At the optB88-vdW//r²SCAN+rVV10 level, the reaction [C4H7O2]* + Ru(EtCp)2 → EtCp* + [C4H7O2]Ru(EtCp) (Ru(EtCp)2 = bis(ethylcyclopentadienyl)ruthenium) at a full inhibitor layer of butanoic acid (bound by nPrCOOH + OH* → C4H7O2* + H2O; 3.4 per nm²), less one molecule per cell, on amorphous SiO2 with 4.1 OH per nm² (1.45 nm² cell) (remark: not checked against measurements; from a constrained structure, not a true saddle; one patch of a glass that a learned potential made; the slab has a lower form) shows a transition-state energy (relative to the separated reactants) of 2.72 eV and an activation barrier (from the adsorbed state) of 3.77 eV.